Simulation summary

formula  case  theory  theoretical bandgap [eV]
CaP3  (110) film, about 11 Å thick, with Sb for the outermost P  HSE  0.00